Calculated properties

| crystal | space group | system | theory | energy of a vacancy of C with the RPA's correction [eV] |
|---|---|---|---|---|
| Hf2Nb5C5 | P-1, no. 2 | neutral C-site vacancy (V_C) | r²SCAN with the RPA's correction | 2.28 |
| TaNbC | P3m1 | neutral C vacancy | r²SCAN with the RPA's correction | 3.44 |